- NbPr3O4Cl6 in P63/m: r²SCAN formation energy -2.97 eV atom⁻¹